First-principles data

Sn₃Y (Fm-3m) (under 2 GPa pressure) was studied in DFT-LDA, where its average DOS within approximately ±0.2 eV of the Fermi level equals 0.709 states/eV per atom.
RuAl₂ (Fm-3m) was studied in optB86b-vdW, where its average DOS within approximately ±0.2 eV of the Fermi level equals 0.410 states/eV per atom, its mean Fermi velocity ⟨vF⟩ equals 7.699 10⁵ m/s, its Hill-averaged shear modulus GH equals 40.59 GPa, its E_Hill equals 110.3 GPa, its C11 equals 185.7 GPa and its C12 equals 103.0 GPa.
HfAlGeN (P-6m2) (under 1.5 GPa pressure) was studied in rev-vdW-DF2, where its average DOS within approximately ±0.2 eV of the Fermi level equals 0.211 states/eV per atom.
Within vdW-DF-cx, Pd2CdAl3 (Fmm2) is found to have an average DOS within approximately ±0.2 eV of the Fermi level of 0.402 states/eV per atom.
Within r2SCAN meta-GGA, Na₃SbAs₂Cl₂ (Fmm2) (under 3 GPa pressure) is found to have an average DOS within approximately ±0.2 eV of the Fermi level of 0.309 states/eV per atom.
HgTi₂C₂ (P4mm) (uniaxial strain ε = -0.75% along [110]) was studied in DFT-LDA, where its average DOS within approximately ±0.2 eV of the Fermi level equals 0.291 states/eV per atom.
PdCo₃GeSi₃ (R3) (-3.6% strain along [0001], no Poisson relaxation) was studied in DFT (PBE), where its average DOS within approximately ±0.2 eV of the Fermi level equals 0.419 states/eV per atom, its energy relative to the unstrained structure equals 15.87 meV per atom and its σ (uniaxial, tension positive) equals -12.24 GPa.
Within r2SCAN meta-GGA, AlNb₃CN₃ (Pmm2) is found to have an average DOS within approximately ±0.2 eV of the Fermi level of 0.321 states/eV per atom.
Within DFT (PBEsol), Ni3Cu3Sn2 (R-3m) (at 5 GPa) is found to have an average DOS within approximately ±0.2 eV of the Fermi level of 0.451 states/eV per atom.
Within r2SCAN meta-GGA, Co₂RuTa (P4/mmm) is found to have an average DOS within approximately ±0.2 eV of the Fermi level of 0.893 states/eV per atom and a mean Fermi velocity ⟨vF⟩ of 3.490 10⁵ m/s.
Cu₂NiRu (Cm) was studied in r2SCAN meta-GGA, where its average DOS within approximately ±0.2 eV of the Fermi level equals 0.807 states/eV per atom, its mean Fermi velocity ⟨vF⟩ equals 2.494 10⁵ m/s, its spin polarization ratio near the Fermi energy equals -47.75 % and its maximum site-projected spin moment equals 0.646 μB.
ReSnSe₄ (P-6m2) (+0.8% isotropic strain within the (0001) plane) was studied in DFT (PBE), where its average DOS within approximately ±0.2 eV of the Fermi level equals 0.516 states/eV per atom.
Within DFT (PBEsol), InN (P-6m2) (at 3 GPa) is found to have an average DOS within approximately ±0.2 eV of the Fermi level of 0.162 states/eV per atom, a mean Fermi velocity ⟨vF⟩ of 4.082 10⁵ m/s and an enthalpy difference with respect to wurtzite of 490.7 meV per atom.
Within DFT (PBE), GaCuRbN₂ (P-4m2) is found to have an average DOS within approximately ±0.2 eV of the Fermi level of 0.410 states/eV per atom, a spin polarization ratio near the Fermi energy of 13.94 % and a maximum site-projected spin moment of 0.373 μB.
Within revPBE, VFe2Al (Fm-3m) (remark: doubtful) is found to have an average DOS within approximately ±0.2 eV of the Fermi level of 0.088 states/eV per atom.
Within TPSS, TiRuSr₂O₆ (P4/mmm) is found to have an average DOS within approximately ±0.2 eV of the Fermi level of 0.336 states/eV per atom and a spin polarization ratio near the Fermi energy of 21.22 %.
Within LDA (VWN), BiWF (P-6m2) (under 1 GPa pressure) is found to have an average DOS within approximately ±0.2 eV of the Fermi level of 1.179 states/eV per atom.
Al₂TiLaO₆ (R32) was studied in r2SCAN meta-GGA, where its average DOS within approximately ±0.2 eV of the Fermi level equals 0.271 states/eV per atom, its spin polarization ratio near the Fermi energy equals 100 % and its maximum site-projected spin moment equals 0.768 μB.
InSb (Pmmn) (-2.25% uniaxial strain along [100]) was studied in PBE+D3(BJ), where its average DOS within approximately ±0.2 eV of the Fermi level equals 0.409 states/eV per atom.
Ge₃C (P3m1) was studied in GFN1-xTB (tight binding), where its average DOS within approximately ±0.2 eV of the Fermi level equals 0.134 states/eV per atom, its Hill-averaged shear modulus GH equals 31.56 GPa, its E_Hill equals 85.22 GPa, its C11 equals 128.8 GPa, its C12 equals 82.52 GPa and its C13 equals 57.38 GPa.
CuHg3 (Pm-3m) was studied in DFT (PBEsol), where its average DOS within approximately ±0.2 eV of the Fermi level equals 0.336 states/eV per atom and its mean Fermi velocity ⟨vF⟩ equals 10.98 10⁵ m/s.
Within DFT (PBEsol), Ru₂LaGe₂ (I4/mmm) is found to have an average DOS within approximately ±0.2 eV of the Fermi level of 0.482 states/eV per atom.
Within PW91, CoPtSi2 (Pmn21) is found to have an average DOS within approximately ±0.2 eV of the Fermi level of 0.216 states/eV per atom.
MnFe2 (P-3m1) was studied in r2SCAN meta-GGA, where its average DOS within approximately ±0.2 eV of the Fermi level equals 1.599 states/eV per atom and its mean Fermi velocity ⟨vF⟩ equals 2.972 10⁵ m/s.